DFT results

Ca3Pd2Ag (space group P4/mmm)
functional: BEEF-vdW
remark: doubtful: it includes the strain energy of another functional's geometry
heat of formation: -0.59 eV per atom

Ge2SbPTe6 (space group Pm)
functional: r2SCAN+rVV10
heat of formation: 0.03 eV per atom

Sb2Te5 (space group C2/m)
functional: r2SCAN+D3(BJ)
heat of formation: 0.02 eV per atom

Ga5AlN3As3 (space group P31m)
functional: HSE06
remark: doubtful: it includes the strain energy of another functional's geometry
heat of formation: -0.20 eV per atom

Y3InO (space group P6_3/mmc)
functional: PBEsol
heat of formation: -1.47 eV per atom

ZnGaNS (space group Pmc2_1)
functional: PBEsol+D3(BJ)
remark: doubtful: it includes the strain energy of another functional's geometry
heat of formation: -0.55 eV per atom

Sn2PbP2Se6 (space group P-3)
functional: PET-OMAD-S (machine-learned potential)
heat of formation: -0.24 eV per atom

V2In (space group I4/mmm)
functional: PET-OMat-S (machine-learned potential)
heat of formation: 0.05 eV per atom

SrIrRh2Ga4 (space group R-3m)
functional: PET-MAD-S 1.6 (machine-learned potential)
heat of formation: -0.61 eV per atom

Sn2GeSi (space group I212121)
functional: BEEF-vdW
remark: doubtful: it includes the strain energy of another functional's geometry
heat of formation: 0.12 eV per atom

Rb2ZrBr5Cl (space group I4mm)
functional: SevenNet-0 (machine-learned potential)
heat of formation: -1.80 eV per atom

Ga2Se5 (space group C2/m), freestanding sheet, 1L
functional: rev-vdW-DF2
heat of formation: -0.31 eV per atom

BaPdGeSi2 (space group I4mm)
functional: optPBE-vdW
remark: doubtful: it includes the strain energy of another functional's geometry
heat of formation: -0.49 eV per atom

Sc6SnPbS (space group P3m1)
functional: r2SCAN
heat of formation: -0.78 eV per atom

RbCdInIBr5 (space group P1)
functional: r2SCAN
heat of formation: -1.33 eV per atom

M-type GdTaO4 (space group C2/c)
functional: MACE-MPA-0 (machine-learned potential)
heat of formation: -3.41 eV per atom